DFT results

the (100) half-Heusler yttrium palladium bismuthide surface (a half layer of Pd termination above YBi, from the bulk band edges) was studied in HSE06, where its ionization energy equals 3.57 eV.